Computed values

We ran r²SCAN+rVV10 on a single Ta adatom at a B step (with a triangular microfacet) of Zn(0001) (remark: this method missed its lab check on metal adatoms; probably depends on the cell's size; one such structure, met by chance) and found that its adsorption energy from the free atom, once it has entered or rearranged the surface is -6.382 eV.